First-principles data

copper diffusion along the Σ5 (210)[001] symmetric tilt grain boundary in fcc aluminum | GGA-PBEsol (remark: the same calculation in r2SCAN missed its lab check) | energy of the substitutional Cu above the most stable state of Cu there 0.31 eV | energy of the pair of substitutional Cu and a vacancy on Al sites above the most stable state of Cu there 0.46 eV | energy of the Cu interstitial or interstitialcy above the most stable state of Cu there 0.00 eV